## GaInO4Zn in P2/m, point defect Mn_Ga, Ga and Zn ordered in rows, charge +2, spin 1, about Cs symmetry, nucleus: Mn with 5 O at 1.67 to 2.09 Å, part of the defect and with the most spin
r2SCAN on HSE06 geometries results
remark: transition-metal guests' couplings missed their lab check; the orbital term is left out, and may be large
isotropic ⁵⁵Mn hyperfine coupling a: -96.1 MHz
axial ⁵⁵Mn hyperfine coupling b (A∥ = a + 2b): 47.7 MHz

## w-AlN, point defect H_N, q = +2
HSE06 hybrid DFT results
on-site force constant of H (softest direction): 2.7 eV/Å²
on-site force constant of H (intermediate direction): 3.1 eV/Å²
on-site force constant of H (stiffest direction): 3.1 eV/Å²

## missing oxygen atom near the interface of o-Hf0.5Zr0.5O2(100) on a-SiO2, 1.8 Å into the orthorhombic Hf0.5Zr0.5O2 from interface 1, total charge 0, reaction: the O vacancy + H2 → 2 H on its cations
HISS results
remark: one path at one site in one model; an end point may not be fully relaxed; more than one step, with one saddle converged; not checked against measurements
energy of the transition state relative to the neutral site alone and H2 in the gas: 0.66 eV

## the aqueous cleavage of the Si-O bond of Si(OSiH3)2F-OSiH3 (a cluster model of SiO2) by F⁻, 3 further explicit waters, etchant at 1 mol/L, associative path
ωB97M-V/SMD//B3LYP-D4 results
remark: this method missed its lab check
electronic energy of the reactant complex relative to the separated reactants: -50.5 kJ/mol
electronic energy of the first transition state relative to the separated reactants (Si-F forms): -53.6 kJ/mol
electronic energy of the first intermediate relative to the separated reactants (adduct): -78.2 kJ/mol
electronic energy of the second transition state relative to the separated reactants (Si-O forms): -50.8 kJ/mol
electronic energy of the second intermediate relative to the separated reactants (adduct): -60.9 kJ/mol
electronic energy of the third transition state relative to the separated reactants (3 H transfers): -8.9 kJ/mol